When S substituting for Cu at the coincidence interface of Al-terminated θ-CuAl₂(001) with Ta-terminated WC-type TaN(0001) (one solute atom per 1.08 nm², matched at 3:15 surface cells, rotated by 15°, TaN strained by 0.1% and -3.7%) is calculated with DFT (r2SCAN) (remark: not checked against measurements; an idealized interface, with no sites tried inside the TaN; the solute relaxes over 1 Å off that site), the segregation energy from its most stable form, off the lattice sites beside an empty Cu site, in bulk CuAl2 (negative if bound) (most stable site) is -1.40 eV.
We ran DFT (r2SCAN) on Cl on the Cu site at the (101)[010] symmetric tilt grain boundary in θ-CuAl₂ (one solute atom per 0.92 nm²) (remark: not checked against measurements; a lower structure of the clean boundary exists; may depend strongly on the coverage; the solute relaxes over 1 Å off that site) and found that its segregation energy from its most stable form, off the lattice sites beside an empty Cu site, in bulk CuAl2 (negative if bound) (most stable site) is -1.21 eV.